According to r2SCAN+rVV10, K2Li2Te5 (potassium lithium telluride) [Cmcm, No. 63] has a formation energy from the elements of -0.82 eV/atom. According to r2SCANh, RbCuO2 (rubidium copper oxide) [Cmcm, No. 63] has a formation energy from the elements of -1.11 eV/atom. At the r2SCAN+rVV10 level, BiScS2 (bismuth scandium sulfide) [C2/c, No. 15] shows a formation energy from the elements of -1.44 eV/atom. At the r2SCAN meta-GGA level, hexagonal FeInO3 shows a formation energy from the elements of -1.76 eV/atom.